First-principles data

1. KIO3 (space group R3): DD-r²SCANH with spin-orbit coupling calculated energy gap 5.26 eV; vs measured: KIO3 (P1): optical gap 4.02 eV (single crystal, 298 K, optical absorption edge)
2. Mn$_{2}$Li$_{5}$O$_{2}$F$_{8}$ (space group No. 1): r²SCAN+U calculated energy gap 1.92 eV
3. PbS (space group Pm): PBE calculated energy gap 1.41 eV; vs measured: PbS (phase not stated): band gap 0.41 eV (bulk value)
4. Au$_{3}$Cs$_{3}$P$_{2}$ (space group No. 166): HSE06 with spin-orbit coupling calculated energy gap 1.70 eV
5. WCa$_{2}$SrO$_{6}$ (space group No. 146): r2SCAN calculated energy gap 3.69 eV
6. TlGaO2 (space group P41212): r2SCAN calculated energy gap 2.97 eV
7. KCO$_{2}$F (space group No. 113): HSE06 calculated energy gap 7.65 eV
8. OsI3 (space group Pmmn): HSE06 calculated energy gap 1.08 eV
9. Cu2TaNbO6 (space group R-3): HSE06 calculated energy gap 1.68 eV
10. RbLuW2O8 (space group Pccm): r²SCANh calculated energy gap 5.51 eV
11. SnTl$_{6}$I$_{10}$ (space group No. 146): HSE06 calculated energy gap 1.97 eV
12. RhTeBr (space group P3m1): HSE06 calculated energy gap 1.43 eV